At the HSE06 with spin-orbit coupling level, ZnGa4As4S in Imm2 (donors: 5, acceptors: 5, bias: 0.3) shows a theoretical minimum direct gap minus fundamental gap of 0.00 eV and an n-region electron density-of-states mass mde of 0.12 m₀. According to HSE06 with spin-orbit coupling, InGaTeSe in R3m (donors: 5, acceptors: 5, bias: 0.3) has a theoretical minimum direct gap minus fundamental gap of 0.00 eV and an n-region electron density-of-states mass mde of 0.19 m₀. According to HSE06 with spin-orbit coupling, Mg3In2GaAs3Se3 in Pmm2 (donors: 5, acceptors: 5, bias: 0.3) has a theoretical minimum direct gap minus fundamental gap of 0.00 eV and an n-region electron density-of-states mass mde of 0.15 m₀.